Calculated properties

BaMgIn2Ga2 (P-3m1, No. 164)
functional: r2SCAN
mean nearest-neighbor separation: 2.996 angstrom
cell length a: 4.837 angstrom
c: 7.739 angstrom
average distance from Ga to its 7 nearest neighbors: 2.987 angstrom
average distance from In to its 7 nearest neighbors: 2.974 angstrom